Crystal & Space group & System & Method & Remark & Added lattice thermal resistivity Δ(1/κ$_L$) at 300 K [m K/kW] \\
\hline
beta-Si$_3$N$_4$ & P6$_3$/m & lead at the silicon position ($\mathrm{Pb_{Si}}$), neutral, 1e20 defects/cm³, averaged over directions & r2SCAN + T-matrix and Boltzmann transport & this method missed its lab check; this method makes the pure crystal's conductivity far too high & 14 \\